## yttrium at the Σ5 (001) twist grain boundary in face-centered cubic copper, one solute per 0.64 nm² of GB, occupying the Cu site that is most compressed
DFT-r2SCAN results
remark: this method missed its lab check
dopant or impurity segregation energy, bulk Cu substitutional site as zero (negative if trapped): -1.27 eV

## Mg at the coincidence interface of Cu(001) with TiN(001), substituting for Cu 0.9 Å from the interface plane, one solute atom per 0.83 nm², matched at 13:9 surface cells, rotated by 33.7°, TiN strained by 1.5% and 1.5%
DFT-r2SCAN results
remark: not checked against measurements; an idealized interface, with no sites tried inside the TiN
dopant or impurity segregation energy, bulk Cu substitutional site as zero (negative if trapped): -0.59 eV

## Ni at the coincidence interface of Cu(111) with O-terminated α-quartz SiO2(0001), one solute atom per 0.66 nm², matched at 4:1 surface cells, rotated by 0°, SiO2 strained by 2.8% and 2.8%
DFT-r2SCAN results
remark: not checked against measurements; an idealized interface, with no sites tried inside the SiO2
energy change on moving the solute from a substitutional site in bulk Cu to the most stable segregation site: -0.03 eV

## Ar at the coincidence interface of Cu(111) with β-Si3N4(0001), substituting for Cu 0.6 Å from the interface plane, one solute atom per 0.50 nm², matched at 9:1 surface cells, rotated by 0°, Si3N4 strained by -0.3% and -0.3%
DFT-r2SCAN results
remark: not checked against measurements; an idealized interface, with no sites tried inside the Si3N4
dopant or impurity segregation energy, bulk Cu substitutional site as zero (negative if trapped): -0.97 eV